monoclinic ordered Sn₀.₅Ge₀.₅Bi₂Te₄ (Cm, no. 8), under uniaxial strain of -1.5% in the [010] direction | vdW-DF-C09 | energy relative to the unstrained structure: 1.159 meV atom⁻¹ | uniaxial stress (tension positive): -0.743 GPa